PBE gives WVGe2Si2 in Cmmm, #65 a lattice parameter along the a axis of 4.606 Å, a lattice parameter b of 8.036 Å, a cell parameter along the c axis of 4.618 Å, a D_calc of 8.477 g cm⁻³, a ⟨dNN⟩ of 2.617 Å and a shortest interatomic distance of 2.560 Å.